| compound | space group | case | functional | result |
|---|---|---|---|---|
| monoclinic Y₃NiRh | P2₁/m | (100) facet | BEEF-vdW, on RPBE's structures | adsorption energy of H by BEEF-vdW -0.70 eV; adsorption energy of CO by BEEF-vdW -1.95 eV; adsorption energy of H less that of CO by BEEF-vdW 1.25 eV |
| tetragonal Ga₂SiS | P4̄m2 | - | hybrid DFT (HSE06) | formation energy -0.29 eV per atom |
| orthorhombic barium gallate (BaGa₂O₄) | Pmmn | spin-paired calculation | DFT (r2SCAN) | formation energy -2.35 eV per atom |
| monoclinic InAlO₃ | C2/m | - | DFT (r2SCAN) | bulk modulus 163 GPa |